Formula & Case & Method & Remark & Result \\
\hline
gaseous Co(NO) & name: nitrosylcobalt & G0W0@ωB97X-D3(BJ)//ωB97X-D3(BJ) & not checked against measurements; a ground state's spin is unsure; spin-contaminated; lacks the spin-orbit correction & binding energy of the occupied level numbered 1 from the HOMO, degenerate sets counted once 7.4 eV; binding energy of the occupied level numbered 2 from the HOMO, degenerate sets counted once 8.4 eV; binding energy of the occupied level numbered 3 from the HOMO, degenerate sets counted once 8.5 eV; binding energy of the occupied level numbered 4 from the HOMO, degenerate sets counted once 9.2 eV; binding energy of the occupied level numbered 5 from the HOMO, degenerate sets counted once 9.3 eV; binding energy of the occupied level numbered 6 from the HOMO, degenerate sets counted once 9.9 eV \\
gaseous SnF3I & name: trifluoroiodotin & G0W0@ωB97X-D3(BJ)//ωB97X-D3(BJ) & - & binding energy of the occupied level numbered 1 from the HOMO, degenerate sets counted once 11.5 eV \\